Calculated properties

[HISS] KTlO2 [R-3m], (11-20) surface, 5.2 Å film: ionization potential = 5.8 eV
[LDA+U] monoclinic lead titanium oxide (Pb2Ti3O8) [C2/m], (110)-oriented surface, 5.3 Å film: ionization potential = 5.8 eV
[PBEsol] Cs2HOCl, (010) surface slab, about 9 Å thick (on the ordered crystal's own axes), with K for the outermost Cs: ionization potential = 4.9 eV
[v2-sregTM] monoclinic yttrium zirconium selenide (YZrSe3) [P21/m], (010)-oriented surface, 3.8 Å film: ionization potential = 4.4 eV
[WC] monoclinic magnesium lead sulfide (MgPbS2) [C2/m], (100)-oriented surface, 22.5 Å film: ionization potential = 4.4 eV
[r2SCAN+D4] LuBiO3 [R3c], (11-20) surface, 8.8 Å film: ionization potential = 5.8 eV
[LDA] trigonal lithium barium calcium phosphide (Li2BaCaP2) [P-3m1], (11-20)-oriented surface, 8.8 Å film: ionization potential = 3.0 eV
[PBEsol] BaMgBiF [P4/nmm], (100) surface, 7.0 Å film: ionization potential = 3.3 eV
[PBEsol+D3(BJ)] LaInOSe2 [P4/nmm], (100) surface, 6.1 Å film: ionization potential = 3.9 eV
[LAK] PbSnSTe [P21/m], (010) surface, 4.3 Å film: ionization potential = 4.8 eV
[AM05] rhombohedral Cd5Se3Te2 (010) surface [R3m], 8.8 Å film: ionization potential = 5.4 eV
[HSE06] rhombohedral Cd5S4Se (11-20) surface [R-3m], 7.7 Å film: ionization potential = 5.7 eV
[PBEsol] orthorhombic calcium zinc oxide (Ca2ZnO3) [Immm], (010)-oriented surface, 14.0 Å film: ionization potential = 4.3 eV
[HSE06] Sr2AsI, (11-20) surface slab, about 9 Å thick (on the ordered crystal's own axes): ionization potential = 3.8 eV
[r2SCAN] Sc2Ag2SnS6 [C2/m], (010) surface, 11.2 Å film: ionization potential = 5.6 eV
[PBEsol] BaTlAs [P3m1], (11-20) surface, 11.5 Å film: ionization potential = 3.5 eV
[PBEsol+D3(BJ)] Na2AgCl3 [Immm], (010) surface, 11.1 Å film: ionization potential = 5.5 eV
[LDA] trigonal chromium indium chloride (Cr2InCl6) [P-31m], (11-20)-oriented surface, 12.4 Å film: ionization potential = 5.7 eV
[r2SCAN+rVV10] InSnCrF6 [P3], sheet, 1 layer (remark: doubtful): ionization potential = 7.9 eV
[r2SCAN] wolframite-type FeMoO4 [P2/c], (110) surface, 3.6 Å film: ionization potential = 5.6 eV
[r2SCAN+rVV10] alpha-tin (311) surface [Fd-3m], 9.9 Å film, hydrogen-capped: ionization potential = 4.9 eV
[SCAN+rVV10] orthorhombic CrAsTe (100) surface [Pca21], 12.6 Å film: ionization potential = 5.1 eV
[PBEsol] rhombohedral CdGaSbTe (11-20) surface [R3m], 6.6 Å film: ionization potential = 4.9 eV
[r2SCAN] Sb2AsS2, 2D form: ionization potential = 4.7 eV